formula  symmetry  case  method  remark  result
ScRu2Ga2 intermetallic  P4/mbm, tetragonal  neutral antisite scandium on the ruthenium sublattice, 30-atom cell  r2SCAN+SOC  -  near-Fermi-level density of states (DOS, window half-width ≈ 0.4 eV) 0.480 states/eV per atom
Pd2Sn  Pnma  -  DFT-HSE06  -  near-Fermi-level density of states (DOS, window half-width ≈ 0.4 eV) 0.263 states/eV per atom
CdSnPSb  Cc, monoclinic  -  PET-OMAD-S (machine-learned potential)  -  heat of formation -0.03 eV/atom
ordered Mg0.5Zn0.5Se  Pmc21, orthorhombic  -  PET-MAD-S 1.6 (machine-learned potential)  -  bulk modulus B 53 GPa
Ta2Pt  I4/mcm  -  DFT-r2SCAN  -  bulk modulus B 251 GPa
titanium iron oxide TiFeO4  I-4m2, tetragonal  osmium substitutional on iron, 1 in 5  mBEEF  doubtful  near-Fermi-level density of states (DOS, window half-width ≈ 0.4 eV) 0.190 states/eV per atom; degree of spin polarisation around E_F -18.73 %; total magnetization of the cell 16 μ_B; maximum atom-resolved spin moment 3.768 μ_B
ordered Sn0.5Ge0.5O2  I41md, tetragonal  (100) facet, 9.8 Å film  SevenNet-l3i5+D3(BJ) (machine-learned potential)  -  surface energy 1.16 J/m2
CaRuO3 (calcium ruthenium trioxide)  R-3c, rhombohedral  (11-20) facet, 11.0 Å film  DFT-HSE06  doubtful: it includes the strain energy of another functional's geometry  surface energy 1.06 J/m2
Li5PS  P4/mmm  neutral S vacancy, 56-atom cell  RS-DDH  -  calculated maximum bandgap in the neighbourhood of the Fermi energy 2.186 eV; calculated electronic gap between occupied and empty levels 2.186 eV
hafnium cobalt silicide HfCoSi2  Cmcm, orthorhombic  (001) facet, 13.6 Å film  r2SCAN+rVV10  -  WF 4.54 eV
ordered Cd0.8Zn0.2Te  Cm, monoclinic  (010) facet, 4.5 Å film  rev-vdW-DF2  -  ionisation energy 5.45 eV
copper cadmium aluminum sulfide CuCdAlS3  Cm, monoclinic  neutral aluminum vacancy, 36-atom cell, from the pure elements  GAM  doubtful: it includes the strain energy of another functional's geometry  formation energy E_f 3.13 eV